Simulation summary

Q: What does r²SCAN give for AgAl₂Fe (C2/m)?
A: The net spin moment is 0.0 μ_B/atom.

Task: estimate the r2SCAN+U result for titanium(III) oxide (Pbcn).
Answer: maximum on-site magnetic moment 0.68 Bohr magnetons, saturation magnetisation μ_0M_s 0.00 T and FM stabilisation energy against the most favourable competing order -12 meV per magnetic atom